First-principles data

InSn<sub>2</sub> (space group I4/mmm) / HSE06 (remark: doubtful: it includes the strain energy of another functional's geometry) / formation energy 0.12 eV per atom
Hg<sub>3</sub>MgS<sub>3</sub>Se (space group R3m) / r2SCAN / formation energy -0.58 eV per atom
Ru<sub>3</sub>W<sub>5</sub> (space group P-4m2) / PBEsol / formation energy 0.10 eV per atom
TaMoW3 (space group I4mm) / rev-vdW-DF2 (remark: doubtful: it includes the strain energy of another functional's geometry) / formation energy -0.08 eV per atom